Computed values

layered MnLi₂O₃, +1.5% [100] uniaxial strain, lateral dimensions fixed / PBEsol (remark: not the ground state) / nearest-neighbor distance averaged over all atoms: 1.939 Å / d_min(O–first shell): 1.894 Å / longest center-to-vertex distance in the O coordination polyhedron: 2.172 Å
W₃TiC₂ [#194], with the lattice vectors of HfW₃C₂ / PBEsol / nearest-neighbor distance averaged over all atoms: 2.280 Å / mean distance between the titanium site and the 12 closest atoms: 3.011 Å
ordered Mg₀.₇₅Cd₀.₂₅Te [#215], shear strain of +1.12% between the [001] and [110] directions / PBE / nearest-neighbor distance averaged over all atoms: 2.820 Å / d_min(Cd–first shell): 2.865 Å / longest center-to-vertex distance in the Cd coordination polyhedron: 2.871 Å
TlLuTe2 [R-3m], on the lattice of TlSbTe2 / PBE / nearest-neighbor distance averaged over all atoms: 3.179 Å / mean distance between the lutetium site and the 6 closest atoms: 3.077 Å
ordered Sn₀.₇₅Ge₀.₂₅O₂ [#47], shear strain of +2.25% between the [001] and [010] directions / PBE / nearest-neighbor distance averaged over all atoms: 2.023 Å / d_min(Sn–first shell): 2.046 Å / longest center-to-vertex distance in the Sn coordination polyhedron: 2.151 Å
CuTe₂Cl, 2D sheet, strained +2.4% along both in-plane axes / PBEsol / nearest-neighbor distance averaged over all atoms: 2.411 Å / thickness d from the bottommost to the topmost atom: 2.654 Å / d_min(Te–first shell): 2.520 Å / longest center-to-vertex distance in the Te coordination polyhedron: 2.861 Å
NiPdGe [#129], under biaxial strain of +3% in the (001) plane, other dimensions fixed / PBEsol / nearest-neighbor distance averaged over all atoms: 2.417 Å / d_min(Pd–first shell): 2.472 Å / longest center-to-vertex distance in the Pd coordination polyhedron: 3.151 Å
Ce2NiSi3 [P-6m2], +3% uniaxial strain along [11-20], other dimensions held / PBEsol / nearest-neighbor distance averaged over all atoms: 2.555 Å / d_min(Ce–first shell): 2.967 Å / longest center-to-vertex distance in the Ce coordination polyhedron: 3.142 Å
Ga₂Au₂S₃Te, 2D sheet / PBE / nearest-neighbor distance averaged over all atoms: 2.396 Å / thickness d from the bottommost to the topmost atom: 6.065 Å / unit-cell parameter a: 3.836 Å / lattice parameter b: 13.57 Å / mean distance between the gold site and the 4 closest atoms: 2.613 Å
Y₃LaO₆ [#146], under biaxial strain of +2.4% in the (0001) plane, other dimensions fixed / PBEsol / nearest-neighbor distance averaged over all atoms: 2.285 Å / d_min(Y–first shell): 2.265 Å / longest center-to-vertex distance in the Y coordination polyhedron: 2.351 Å
face-centered cubic Cu / PBE / nearest-neighbor distance averaged over all atoms: 2.570 Å / unit-cell parameter a: 3.635 Å / mean distance between the copper site and the 12 closest atoms: 2.570 Å [experiment: a = 3.61 Å (cubic)]
PbMg3Se2Te2 [Cm], on the lattice of PbCd3Se2Te2 / PBEsol / nearest-neighbor distance averaged over all atoms: 2.694 Å / mean distance between the magnesium site and the 4 closest atoms: 2.731 Å
NiMoSi₂ [#31], with the lattice vectors of TiNiSi₂ / PBE / nearest-neighbor distance averaged over all atoms: 2.433 Å / mean distance between the molybdenum site and the 11 closest atoms: 2.719 Å
Al₃Ti₂ [#166], with the lattice vectors of Co₂Al₃ / PBEsol / nearest-neighbor distance averaged over all atoms: 2.527 Å / mean distance between the titanium site and the 12 closest atoms: 2.629 Å
Ga₅InP₆ [#156], shear strain of +5.4% between the [1-100] and [11-20] directions / r2SCAN / nearest-neighbor distance averaged over all atoms: 2.370 Å / d_min(In–first shell): 2.469 Å / longest center-to-vertex distance in the In coordination polyhedron: 2.552 Å
ordered Sn₀.₁₂₅Si₀.₃₇₅Ge₀.₅ [#8], under biaxial strain of +1.5% in the (100) plane, other dimensions fixed / r2SCAN / nearest-neighbor distance averaged over all atoms: 2.451 Å / d_min(Ge–first shell): 2.420 Å / longest center-to-vertex distance in the Ge coordination polyhedron: 2.610 Å
SnZrSe₄, 2D sheet, with the lattice vectors of ZrSnS₄ / PBE / nearest-neighbor distance averaged over all atoms: 2.693 Å / thickness d from the bottommost to the topmost atom: 3.318 Å / mean distance between the selenium site and the 3 closest atoms: 2.708 Å
Pd₆FeMn [#123], with the lattice vectors of MnFeNi₆ / PBEsol / nearest-neighbor distance averaged over all atoms: 2.468 Å / mean distance between the palladium site and the 12 closest atoms: 2.475 Å
ordered Hf₀.₂₅Ti₀.₇₅O₂ [#65], under biaxial strain of +4.5% in the (010) plane, other dimensions fixed / PBE / nearest-neighbor distance averaged over all atoms: 2.026 Å / d_min(Hf–first shell): 2.100 Å / longest center-to-vertex distance in the Hf coordination polyhedron: 2.141 Å
δ3-MoN, ε_[1-100] = -3%, uniaxial / r2SCAN (remark: doubtful: the cells may differ in a second way, such as a distortion that only some of them made, so their differences needn't come from the stated change) / nearest-neighbor distance averaged over all atoms: 2.149 Å / d_min(Mo–first shell): 2.133 Å / longest center-to-vertex distance in the Mo coordination polyhedron: 2.221 Å
FeNi [#123], shear strain of +4.5% between the [001] and [110] directions / PBE / nearest-neighbor distance averaged over all atoms: 2.465 Å / d_min(Ni–first shell): 2.462 Å / longest center-to-vertex distance in the Ni coordination polyhedron: 2.570 Å
WTi₂ [#65], with the lattice vectors of Hf₂W / PBEsol / nearest-neighbor distance averaged over all atoms: 2.805 Å / mean distance between the titanium site and the 14 closest atoms: 3.123 Å
Pt2Ru2GeSi3 [Pm], on the lattice of Pt2Ni2GeSi3 / PBEsol / nearest-neighbor distance averaged over all atoms: 2.393 Å / mean distance between the ruthenium site and the 10 closest atoms: 2.571 Å
Ti4CoNiCu2 [P4mm], +3.6% biaxial strain in the (110) plane, other dimensions held / PBE / nearest-neighbor distance averaged over all atoms: 2.579 Å / d_min(Ni–first shell): 2.545 Å / longest center-to-vertex distance in the Ni coordination polyhedron: 3.138 Å
SnPI [#8], shear strain of +3.38% between the [010] and [001] directions / PBEsol / nearest-neighbor distance averaged over all atoms: 2.693 Å / d_min(Sn–first shell): 2.524 Å / longest center-to-vertex distance in the Sn coordination polyhedron: 2.621 Å
TeO₃ [#167], shear strain of +2.25% between the [0001] and [11-20] directions / PBEsol / nearest-neighbor distance averaged over all atoms: 1.931 Å / d_min(O–first shell): 1.924 Å / longest center-to-vertex distance in the O coordination polyhedron: 1.944 Å
VNiLiO₄ [#63], shear strain of +1.8% between the [010] and [100] directions / PBE / nearest-neighbor distance averaged over all atoms: 1.799 Å / d_min(V–first shell): 1.698 Å / longest center-to-vertex distance in the V coordination polyhedron: 1.780 Å
ReMoS₂Se₂ [#187], under biaxial strain of +1.6% in the (0001) plane, other dimensions fixed / PBE+D3(BJ) / nearest-neighbor distance averaged over all atoms: 2.475 Å / d_min(Se–first shell): 2.535 Å / longest center-to-vertex distance in the Se coordination polyhedron: 2.535 Å
Pd₃Fe₂Mn [#123], shear strain of +1.5% between the [001] and [100] directions / PBE / nearest-neighbor distance averaged over all atoms: 2.676 Å / d_min(Mn–first shell): 2.709 Å / longest center-to-vertex distance in the Mn coordination polyhedron: 2.775 Å
hcp Hf [P63/mmc] / PBEsol (remark: doubtful) / nearest-neighbor distance averaged over all atoms: 3.091 Å / mean distance between the hafnium site and the 12 closest atoms: 3.124 Å
ScSbSeTe₂ [#44], with the lattice vectors of AsSbSeTe₂ / PBEsol / nearest-neighbor distance averaged over all atoms: 2.837 Å / mean distance between the scandium site and the 6 closest atoms: 2.873 Å
Ga₇P₄Sb₃ [#8], under biaxial strain of +1.5% in the (001) plane, other dimensions fixed / PBE / nearest-neighbor distance averaged over all atoms: 2.465 Å / d_min(Sb–first shell): 2.634 Å / longest center-to-vertex distance in the Sb coordination polyhedron: 2.720 Å